{"compound": "HfAgCuIn intermetallic", "space_group": "F-43m", "system": "(110) slab, 13.8-Å-thick slab", "method": "PET-OMAD-S (machine-learned potential)", "remark": "doubtful: the cells may differ in a second way, such as a distortion that only some of them made, so their differences needn't come from the stated change", "surface energy γ [J m-2]": 1.25}